Simulation summary

Formula	System	Method	r_max(Cl–Si), adsorbate-internal bonds [Å]	Adsorbate Si–Si bond length [Å]
Si₂Cl₆ on PtSi(011) (axes b < a < c), Si termination, precovered with 5.1 F per nm²	1.58 nm² surface supercell	rev-vdW-DF2	2.06	2.34